When a surface N atom (bonded to 3 Al, and to C of the adsorbate; level with the adsorbate-free surface's top heavy atom) beside intact adsorbed Ru(EtCp)2 on bare AlN(10-10) (coverage 0.59 per nm²) is calculated with r²SCAN+rVV10 (remark: partly dissociated, with a bond stretched by over 18%), the smallest bond length d(N–Al) is 1.90 Å, the max. N-Al bond distance is 1.94 Å and the d(N–C_ads) is 1.47 Å.